DFT results

Task: estimate the r2SCAN result for Cs1 Cu1 Se3 Th1 (No. 63).
Answer: density 5.93 g/cm³, energy above competing phases -93 meV/atom and cohesive energy 4.59 eV/atom

Task: estimate the r2SCAN result for K2 O9 Pb1 Si3 (No. 176).
Answer: density 3.99 g/cm³, energy above competing phases 16 meV/atom and cohesive energy 5.42 eV/atom

Task: estimate the r2SCAN result for NaMn7Ir6As (P4/nmm).
Answer: density 12.35 g/cm³, energy above competing phases 17 meV/atom, cohesive energy 5.12 eV/atom and states at Fermi level 0.41 per eV per atom

Q: What does r2SCAN give for Al1 Nb1 Te1 (No. 129)?
A: The density is 6.85 g/cm³, the energy above competing phases is 188 meV/atom, the cohesive energy is 4.45 eV/atom and the states at Fermi level is 0.37 per eV per atom.

Q: What does r2SCAN give for Ge1 Pb4 S5 (No. 1) (non-spin-polarized)?
A: The density is 6.71 g/cm³ and the cohesive energy is 3.54 eV/atom.

Q: What does r2SCAN give for Ba4 Ni1 O5 (No. 71)?
A: The density is 6.21 g/cm³, the energy above competing phases is 22 meV/atom and the cohesive energy is 5.16 eV/atom.

Q: What does r2SCAN+rVV10 give for Al5 As3 Se3 (No. 8)?
A: The density is 3.80 g/cm³, the energy above competing phases is 21 meV/atom and the cohesive energy is 4.04 eV/atom.

Task: estimate the r2SCAN+U+rVV10 result for Cu1 H4 Mg1 O4 (No. 2).
Answer: density 3.04 g/cm³ and energy above competing phases 47 meV/atom

Q: What does r2SCAN give for Heusler Co2FeGe?
A: The density is 8.84 g/cm³, the energy above competing phases is -23 meV/atom, the cohesive energy is 4.69 eV/atom and the states at Fermi level is 0.15 per eV per atom.

Task: estimate the r2SCAN result for O3 W1 (No. 183).
Answer: density 6.34 g/cm³, energy above competing phases 19 meV/atom and cohesive energy 6.42 eV/atom
Measurements on O3 W1 (P21/c) find a cohesive energy of 2439.8 kJ/mol (atomisation enthalpy at 298 K). Measurements on O3 W1 (monoclinic, P21/c) find a density of 7.2 g/cm³.

Q: What does r2SCAN give for O32 Ti17 (No. 44)?
A: The density is 3.97 g/cm³, the energy above competing phases is 17 meV/atom, the cohesive energy is 6.76 eV/atom and the states at Fermi level is 0.13 per eV per atom.

Task: estimate the r2SCAN+rVV10 result for Al1 Na1 P2 Sn1 (No. 160).
Answer: density 3.29 g/cm³ and cohesive energy 3.60 eV/atom